DFT results

the gas-phase ligand exchange TaH2Br3 + AlH3 → TaH3Br2 + AlH2Br by ωB97X-D3(BJ) -> Ta-Br distance (reacting bond in the first reactant) 2.41 Å, Ta-Br Mayer bond order (reacting bond in the first reactant) 1.18, Hirshfeld charge on the Ta in the first reactant 0.48 e, Al-H distance (reacting bond in the second reactant) 1.59 Å, Al-H Mayer bond order (reacting bond in the second reactant) 0.95, Hirshfeld charge on the Al in the second reactant 0.49 e
Ta(CH3O)Br4 + CH3OH → Ta(CH3O)2Br3 + HBr TS (protolysis, gas phase), singlet PES by ωB97X-D3(BJ) -> Ta-Br distance (breaking bond) 2.92 Å, Ta-Br Mayer bond order (breaking bond) 0.41, H-O distance (breaking bond) 1.52 Å, H-O Mayer bond order (breaking bond) 0.15, Ta-O distance (forming bond) 1.97 Å, Ta-O Mayer bond order (forming bond) 0.88